Computed values

r2SCAN, against HSE06's band edges run on triclinic Mo3ZnS4 (No. 1), hydrogen interstitial finished: donor transition level below the conduction band minimum = 0.54 eV, defect acceptor level above the valence band edge = 1.10 eV, ionization energy of the deepest defect level, measured from the nearer band edge = 0.54 eV, formation energy of interstitial H⁺ with the Fermi level at the valence band maximum = 0.58 eV
r2SCAN+rVV10, against HSE06's band edges run on Cu2GeI4 (P-3m1), interstitial H finished: donor transition level below the conduction band minimum = 1.67 eV, defect acceptor level above the valence band edge = 0.89 eV, ionization energy of the deepest defect level, measured from the nearer band edge = 0.89 eV, formation energy of interstitial H⁺ with the Fermi level at the valence band maximum = 1.07 eV